Compound & Symmetry & System & Functional & Remark & Surface energy σ [J/m²] \\
\hline
(110) tetragonal Hf$_{2}$PdAu$_{3}$ surface & P4mm & 4.9 Å film & r²SCAN+rVV10+SOC & doubtful: it includes the strain energy of another functional's geometry & 1.73 \\
(110) cubic Co$_{2}$ZnSi surface & Fm$\bar{3}$m & 7.9 Å film & r²SCAN+rVV10 & doubtful: it includes the strain energy of another functional's geometry & 2.18 \\
(11$\bar{2}$0) rhombohedral Cs$_{3}$K$_{2}$AuAs$_{2}$ surface & R$\bar{3}$m & 11.9 Å film & r²SCAN+SOC & doubtful: it includes the strain energy of another functional's geometry & 0.32 \\
(110) alpha-CV$_{2}$ surface & - & 10.6 Å film & PBEsol & - & 3.42 \\
(010) monoclinic Ba$_{2}$MgAl$_{2}$As$_{4}$ surface & C2/m & 4.0 Å film & HSE12 & doubtful: it includes the strain energy of another functional's geometry & 0.52 \\
(110) tetragonal TiNbV surface & P4/nmm & 4.5 Å film & LDA & doubtful: it includes the strain energy of another functional's geometry & 2.36 \\
(100) orthorhombic ordered CdS$_{0.6}$Te$_{0.4}$ surface & Imm2 & 6.5 Å film & LDA & doubtful: it includes the strain energy of another functional's geometry & 0.44 \\
Rb2ZrCl4Br2 & I4/m & (101) surface, 11.9 Å film & PBEsol & - & 0.06 \\
SrH4N2 & I41/amd & (110) surface, 5.8 Å film & r2SCAN & - & 0.39 \\
(110) double perovskite Ba$_{2}$CdTeO$_{6}$ surface & - & 5.9 Å film & r2SCAN & - & 1.10 \\
CdGa2HfO6 & P-3m1 & (11-20) surface, 5.1 Å film & r²SCAN+D3(BJ)-ATM & - & 1.17 \\
(10$\bar{1}$1) hexagonal YCr$_{6}$Ge$_{6}$ surface & P6/mmm & 3.9 Å film & r2SCAN & - & 1.53 \\
(110) tetragonal ordered Ba$_{0.25}$Sr$_{0.75}$S surface & P4/mmm & 6.1 Å film & r2SCAN & - & 0.41 \\
(110) cubic Sc$_{2}$IrCo surface & Fm$\bar{3}$m & 8.9 Å film & HSE06 & doubtful: it includes the strain energy of another functional's geometry & 1.89 \\
(10$\bar{1}$1) rhombohedral CoCu$_{6}$ surface & R$\bar{3}$m & 10.8 Å film & PBEsol & - & 1.98 \\
(101) tetragonal Ni$_{8}$Sb surface & I4/mmm & 12.9 Å film & r2SCAN & doubtful: it includes the strain energy of another functional's geometry & 2.06 \\
(110) tetragonal MgZr$_{2}$Pt surface & P4mm & 4.7 Å film & PET-OMAD-S (machine-learned potential) & - & 1.35 \\
(101) tetragonal VMo$_{2}$B$_{2}$ surface & P4/mbm & 8.2 Å film & PBEsol & - & 3.85 \\
(11$\bar{2}$0) trigonal Pb$_{2}$CdTe$_{3}$ surface & P$\bar{3}$m1 & 11.1 Å film & PBEsol & - & 0.36 \\
CoNi3 & R-3m & (10-10) surface, 5.6 Å film & HSE06 & doubtful: it includes the strain energy of another functional's geometry & 1.58 \\
(110) monoclinic SrFeO$_{2}$Cl surface & C2/m & 10.8 Å film & PBEsol & not the ground state & 0.71 \\
(100) tetragonal BaAu$_{2}$SnSb surface & I$\bar{4}$m2 & 4.7 Å film & LDA & doubtful: it includes the strain energy of another functional's geometry & 0.87 \\
(101) tetragonal TiTa$_{4}$W$_{5}$ surface & P4/mmm & 9.4 Å film & vdW-DF-cx & doubtful: it includes the strain energy of another functional's geometry & 3.81 \\
MgSc2Au4In & R-3m & (11-20) surface, 4.7 Å film & PET-OMAD-S (machine-learned potential) & - & 1.07 \\